Relaxed structures from a DFT study of atomic H adsorbed on Si-terminated NiSi2(111) precovered with 15.6 Si per nm²

They can include metastable forms and reference structures, such as a clean host or a free molecule. Learned potentials proposed many of the starting structures, and made any amorphous part.

A slab (HNi36Si90), relaxed in rev-vdW-DF2 with the first 54 atoms held:
127
Lattice="11.5344 0 0 -5.7672 9.9891 0 0 0 27.5" pbc="T T F"
Si 0 2.22 6
Si 3.845 2.22 6
Si 7.69 2.22 6
Si -1.922 5.55 6
Si 1.922 5.55 6
Si 5.767 5.55 6
Si -3.845 8.879 6
Si 0 8.879 6
Si 3.845 8.879 6
Ni 1.922 1.11 6.785
Ni 5.767 1.11 6.785
Ni 9.612 1.11 6.785
Ni 0 4.44 6.785
Ni 3.845 4.44 6.785
Ni 7.69 4.44 6.785
Ni -1.922 7.769 6.785
Ni 1.922 7.769 6.785
Ni 5.767 7.769 6.785
Si 0 0 7.57
Si 3.845 0 7.57
Si 7.69 0 7.57
Si -1.922 3.33 7.57
Si 1.922 3.33 7.57
Si 5.767 3.33 7.57
Si -3.845 6.659 7.57
Si 0 6.659 7.57
Si 3.845 6.659 7.57
Si 1.922 1.11 9.139
Si 5.767 1.11 9.139
Si 9.612 1.11 9.139
Si 0 4.44 9.139
Si 3.845 4.44 9.139
Si 7.69 4.44 9.139
Si -1.922 7.769 9.139
Si 1.922 7.769 9.139
Si 5.767 7.769 9.139
Ni 0 0 9.924
Ni 3.845 0 9.924
Ni 7.69 0 9.924
Ni -1.922 3.33 9.924
Ni 1.922 3.33 9.924
Ni 5.767 3.33 9.924
Ni -3.845 6.659 9.924
Ni 0 6.659 9.924
Ni 3.845 6.659 9.924
Si 0 2.22 10.709
Si 3.845 2.22 10.709
Si 7.69 2.22 10.709
Si -1.922 5.55 10.709
Si 1.922 5.55 10.709
Si 5.767 5.55 10.709
Si -3.845 8.879 10.709
Si 0 8.879 10.709
Si 3.845 8.879 10.709
Si -1.898 3.315 12.28
Si 1.945 3.317 12.276
Si 5.793 3.318 12.275
Si -3.822 6.643 12.275
Si 0.021 6.645 12.276
Si 3.867 6.647 12.275
Si -5.745 9.976 12.276
Si -1.901 9.977 12.274
Si 1.945 9.978 12.276
Ni 0.026 2.205 13.071
Ni 3.87 2.209 13.071
Ni 7.713 2.208 13.07
Ni -1.901 5.535 13.07
Ni 1.944 5.539 13.065
Ni 5.788 5.538 13.065
Ni -3.823 8.863 13.071
Ni 0.022 8.867 13.074
Ni 3.865 8.866 13.065
Si 1.945 1.097 13.862
Si 5.795 1.101 13.861
Si 9.636 1.096 13.866
Si 0.024 4.426 13.865
Si 3.866 4.432 13.862
Si 7.71 4.428 13.867
Si -1.901 7.75 13.861
Si 1.948 7.754 13.863
Si 5.785 7.755 13.862
Si 0.042 2.196 15.425
Si 3.883 2.214 15.412
Si 7.73 2.2 15.425
Si -1.885 5.525 15.425
Si 1.957 5.532 15.417
Si 5.802 5.53 15.418
Si -3.821 8.849 15.412
Si 0.044 8.854 15.412
Si 3.878 8.858 15.417
Ni 1.97 1.082 16.244
Ni 5.819 1.095 16.25
Ni 9.661 1.083 16.229
Ni 0.048 4.41 16.229
Ni 3.885 4.422 16.224
Ni 7.734 4.414 16.231
Ni -1.884 7.731 16.25
Ni 1.962 7.747 16.225
Ni 5.803 7.744 16.224
Si -1.867 9.956 16.799
Si -1.881 3.306 16.972
Si 1.967 3.311 16.978
Si 5.801 3.32 16.976
Si -3.82 6.635 16.976
Si 0.046 6.631 16.976
Si 3.879 6.64 16.973
Si -5.728 9.96 16.978
Si 1.97 9.964 16.977
Si 9.544 1.153 18.64
Si -0.069 4.481 18.64
Si 3.781 4.486 18.642
Si 7.634 4.475 18.64
Si 1.86 7.809 18.645
Si 5.698 7.806 18.642
Si 5.697 1.146 18.658
Si 1.836 1.163 18.656
Si -1.986 7.818 18.658
Si 3.758 0.055 19.529
Si 7.633 0.042 19.59
Si 11.457 0.039 19.594
Si 1.853 3.383 19.594
Si 5.713 3.375 19.586
Si 9.552 3.368 19.603
Si -0.061 6.693 19.589
Si 3.783 6.699 19.602
Si 7.626 6.689 19.585
H 3.759 0.055 21.043

A slab (HNi36Si90), relaxed in rev-vdW-DF2 with the first 54 atoms held:
127
Lattice="11.5344 0 0 -5.7672 9.9891 0 0 0 27.5" pbc="T T F"
Si 0 2.22 6
Si 3.845 2.22 6
Si 7.69 2.22 6
Si -1.922 5.55 6
Si 1.922 5.55 6
Si 5.767 5.55 6
Si -3.845 8.879 6
Si 0 8.879 6
Si 3.845 8.879 6
Ni 1.922 1.11 6.785
Ni 5.767 1.11 6.785
Ni 9.612 1.11 6.785
Ni 0 4.44 6.785
Ni 3.845 4.44 6.785
Ni 7.69 4.44 6.785
Ni -1.922 7.769 6.785
Ni 1.922 7.769 6.785
Ni 5.767 7.769 6.785
Si 0 0 7.57
Si 3.845 0 7.57
Si 7.69 0 7.57
Si -1.922 3.33 7.57
Si 1.922 3.33 7.57
Si 5.767 3.33 7.57
Si -3.845 6.659 7.57
Si 0 6.659 7.57
Si 3.845 6.659 7.57
Si 1.922 1.11 9.139
Si 5.767 1.11 9.139
Si 9.612 1.11 9.139
Si 0 4.44 9.139
Si 3.845 4.44 9.139
Si 7.69 4.44 9.139
Si -1.922 7.769 9.139
Si 1.922 7.769 9.139
Si 5.767 7.769 9.139
Ni 0 0 9.924
Ni 3.845 0 9.924
Ni 7.69 0 9.924
Ni -1.922 3.33 9.924
Ni 1.922 3.33 9.924
Ni 5.767 3.33 9.924
Ni -3.845 6.659 9.924
Ni 0 6.659 9.924
Ni 3.845 6.659 9.924
Si 0 2.22 10.709
Si 3.845 2.22 10.709
Si 7.69 2.22 10.709
Si -1.922 5.55 10.709
Si 1.922 5.55 10.709
Si 5.767 5.55 10.709
Si -3.845 8.879 10.709
Si 0 8.879 10.709
Si 3.845 8.879 10.709
Si -1.898 3.315 12.281
Si 1.946 3.315 12.282
Si 5.791 3.308 12.269
Si -3.823 6.641 12.278
Si 0.022 6.648 12.275
Si 3.869 6.64 12.279
Si -5.743 9.973 12.286
Si -1.902 9.977 12.275
Si 1.949 9.977 12.276
Ni 0.024 2.204 13.079
Ni 3.873 2.207 13.061
Ni 7.71 2.208 13.062
Ni -1.899 5.537 13.066
Ni 1.944 5.536 13.065
Ni 5.791 5.517 13.052
Ni -3.819 8.861 13.073
Ni 0.023 8.871 13.054
Ni 3.868 8.859 13.071
Si 5.792 7.734 13.839
Si 1.954 1.095 13.856
Si 5.793 1.096 13.863
Si 9.629 1.095 13.853
Si 0.023 4.428 13.866
Si 3.869 4.424 13.859
Si 7.714 4.425 13.861
Si -1.89 7.756 13.861
Si 1.937 7.756 13.858
Si 0.042 2.193 15.437
Si 3.889 2.203 15.413
Si 7.73 2.204 15.414
Si -1.877 5.534 15.416
Si 1.955 5.534 15.417
Si 5.808 5.5 15.413
Si -3.803 8.847 15.425
Si 3.885 8.846 15.424
Si 0.038 8.873 15.402
Ni 1.981 1.089 16.212
Ni 5.814 1.1 16.228
Ni 9.647 1.088 16.206
Ni 0.043 4.422 16.23
Ni 3.876 4.423 16.215
Ni 7.747 4.426 16.22
Ni 5.814 7.704 16.171
Ni -1.863 7.76 16.222
Ni 1.945 7.762 16.218
Si -5.723 9.926 16.892
Si -1.88 3.298 16.972
Si 1.966 3.301 16.972
Si 5.812 3.326 16.966
Si -3.772 6.645 16.975
Si 0.041 6.638 16.987
Si 3.856 6.646 16.965
Si -1.875 9.975 16.974
Si 1.965 9.974 16.974
H 5.786 5.659 18.328
Si 1.933 1.03 18.641
Si 9.62 1.028 18.636
Si 5.779 1.069 18.64
Si 0.007 4.397 18.646
Si 3.848 4.402 18.623
Si 7.718 4.404 18.627
Si 5.789 7.275 18.57
Si -1.834 7.75 18.629
Si 1.852 7.757 18.627
Si 5.782 9.726 19.326
Si 5.784 3.286 19.536
Si 9.629 3.246 19.557
Si 1.936 3.252 19.557
Si -3.678 6.61 19.579
Si 0.014 6.609 19.637
Si 3.715 6.613 19.559
Si -1.886 9.945 19.604
Si 1.913 9.945 19.604
